DFT results

Within rev-vdW-DF2, Al2SeSCl2 in Pm is found to have an effective mass of electrons of 0.31 m_0.
MgSn5O6 in P4mm (biaxial ε_∥ = -1%, (001) plane) was studied in r2SCAN meta-GGA, where its effective mass of electrons equals 0.37 m_0.
Within vdW-DF2, Be2Sn2P3As in C2 is found to have an effective mass of electrons of 0.34 m_0.
Within DFT-LDA, Sn2Ge2SeTe3 in Pm (remark: doubtful) is found to have an effective mass of electrons of 0.18 m_0.
Within WC, Ca6HfS8 in Fm-3m (uniaxial ε_[111] = +3%, ε_⊥ = 0) is found to have an effective mass of electrons of 0.55 m_0.
Sr2ScO3F in P4/nmm was studied in GGA-PBEsol, where its effective mass of electrons equals 0.45 m_0.
Within r2SCAN meta-GGA, Cs4Mg2Cd2Sb3As in Fmm2 (1.5 GPa) is found to have an effective mass of electrons of 0.23 m_0.
Within GGA-PBEsol, elpasolite Cs2AgBiBr6 (biaxial ε_∥ = +2.4%, (001) plane) is found to have an effective mass of electrons of 0.28 m_0.
Al5As3Se3 in Pmm2 (2 GPa) was studied in r2SCAN meta-GGA, where its effective mass of electrons equals 0.33 m_0.
C5H12Cl2N4OZn in P-1 (3 GPa) was studied in r²SCAN+D3(BJ), where its effective mass of electrons equals 2.51 m_0.
Within GGA-PBEsol, LiSr2AuO4 in P4/mmm (+1% biaxial strain in the (001) plane) is found to have an effective mass of electrons of 1.02 m_0.
Within r²SCAN+D3(BJ), alpha-WCl6 (1.5 GPa) (remark: doubtful) is found to have an effective mass of electrons of 0.96 m_0.
Within optB88-vdW, C7H5P in Pc is found to have an effective mass of electrons of 2.44 m_0.
Within optB86b-vdW, C8H6N2O2S4 in P-1 (at 1.5 GPa) is found to have an effective mass of electrons of 0.82 m_0.
Within TASK, lithium niobate-type ZnGeO3 (4.5 GPa) is found to have an effective mass of electrons of 0.29 m_0.
Within GGA-PBEsol, TeO2 in Ima2 (+1.5% shear strain between [001] and [100]) is found to have an effective mass of electrons of 0.45 m_0.
alpha-CF4 was studied in HSE06+D3, where its effective mass of electrons equals 0.67 m_0.
hexagonal BN (-2.4% [1-100] uniaxial strain) was studied in GFN1-xTB (tight binding), where its effective mass of electrons equals 0.71 m_0.
Hf2PtS6 in R-3 was studied in SCAN, where its effective mass of electrons equals 1.10 m_0.
Within rVV10, C11H12FIN4O3 in P1 (0.5 GPa) is found to have an effective mass of electrons of 1.87 m_0.
Within r2SCAN meta-GGA, BaSr2Ti3O9 in P-3m1 (+0.8% biaxial strain in the (0001) plane) is found to have an effective mass of electrons of 0.64 m_0.
Cu4Al2InBS8 in C2 (+1% biaxial strain in the (001) plane) was studied in GGA-PBEsol, where its effective mass of electrons equals 0.20 m_0.
Within GGA-PBEsol, Ca2Nb2O7 in C2/m ((001) plane strained biaxially by +2%, remaining dimensions unchanged) (remark: doubtful) is found to have an effective mass of electrons of 2.07 m_0.
Cs2H2Te in C2/c was studied in r2SCAN meta-GGA, where its effective mass of electrons equals 0.57 m_0.
Within HSE06+D3, CIN in Pmmn is found to have an effective mass of electrons of 1.17 m_0.
Within TASK, C14H14Cl2HgN2O in P-1 (3 GPa) (remark: doubtful) is found to have an effective mass of electrons of 2.80 m_0.
Cu4SiGeS6 in P1 was studied in r2SCAN meta-GGA, where its effective mass of electrons equals 0.23 m_0.
SnPtS4 in Imma was studied in SG4, where its effective mass of electrons equals 0.45 m_0.
Within GGA-PBEsol, ZnMg4S2Se3 in I-4m2 is found to have an effective mass of electrons of 0.20 m_0.
Ba2SrCaS4 in Imma was studied in r2SCAN meta-GGA, where its effective mass of electrons equals 0.45 m_0.
InSc4N5 in R-3m was studied in GGA-PBEsol, where its effective mass of electrons equals 0.36 m_0.
Cd2Zn2Se3Te in C2 (biaxial ε_∥ = -0.5%, (001) plane) was studied in r2SCAN meta-GGA, where its effective mass of electrons equals 0.10 m_0.